DFT results

When an unsupported 8-cation-layer Hf₀.₅Zr₀.₅O₂ (110) slab cleaved from the monoclinic P21/c phase (Hf and Zr in alternate planes, with 1 × (O added as a peroxide) on each face per 38 Å² cell) is calculated with r²SCAN+rVV10 (remark: not checked against measurements; rough), the triplet–singlet energy difference (positive when the singlet is lower) is 3.4 eV.